Computed values

According to DFT-PBEsol, Co9Mg5P7 in P-6, No. 174 (-1% uniaxial strain along [0001]) has a volume of 12 Å³/atom.